Computed values

a free-standing (111) film of 2 cation layers cut from polar orthorhombic (Pca21) HfO2, polar axis c, with 4 H2O taken up on each face and 1 × (H⁺ taken off on the positive face and H⁺ added on the negative face) per 45 Å² cell; HSE06 on r²SCAN+rVV10 geometries (remark: not checked against measurements; some molecules are loosely bound and turn easily; sensitive to the arrangement of H; the k-mesh can miss a band edge); ionisation energy (polarization's positive face) 6.95 eV; ionisation energy (polarization's negative face) 5.89 eV
isolated slab with 8 metal-atom layers built from bulk non-polar Pbcn Hf0.5Zr0.5O2 in the (100) orientation, orientation given in the axes of a 4.9 × 5.7 × 5.2 Å cell, Hf planes alternating with Zr planes, both faces clean; HSE06 on r²SCAN+rVV10 geometries (remark: this method missed its lab check; the k-mesh can miss a band edge); ionisation energy (from the bulk band edge, mean of both faces) 8.67 eV
a free-standing (101) film of 12 cation layers cut from polar orthorhombic (Pca21) ZrO2, polar axis c, with 3 H2O taken up on each face and 1 × (H⁺ taken off on the positive face and H⁺ added on the negative face) per 37 Å² cell; r²SCAN+rVV10 (remark: the same calculation in HSE06 missed its lab check; sensitive to the arrangement of H; the k-mesh can miss a band edge); ionisation energy (from the bulk band edge, polarization's positive face) 5.52 eV; ionisation energy (from the bulk band edge, polarization's negative face) 5.38 eV